## Au at the Σ13 (431)[-111] symmetric tilt grain boundary in bcc Mo, most stable site, one solute atom per 1.01 nm²
DFT (r2SCAN) results
minimum Au-Mo distance from the solute: 2.57 angstrom
Au solute charge from Bader analysis: -1.30 e
Voronoi atomic volume of segregated Au: 16.4 Å^3